First-principles data

Calculations on AlInSe₃ [R32, rhombohedral] with PBE (remark: doubtful) yield a shear modulus (Hill average) of 23.51 GPa, a Young's modulus (Hill average) of 62.84 GPa, an elastic constant C11 of 103.2 GPa, an elastic constant C12 of 56.75 GPa, an elastic constant C13 of 38.82 GPa and an elastic constant C33 of 103.7 GPa.
With PBE, we obtain for a two-dimensional (2D) nanosheet of Hf₂S₂TeSe an energy of mixing from HfSSe and HfSTe as such sheets of 3.404 meV/atom.
Calculations on the (010) surface plane of AlGaInAs₃ [Imm2, orthorhombic] (film thickness 4.1 Å) with LDA yield a calculated smallest direct gap of 1.327 eV.
With PBE, we obtain for the (110) surface plane of Ti₂CN [P4/mmm, tetragonal] (film thickness 8.6 Å) a surface energy of 1.36 J/m2.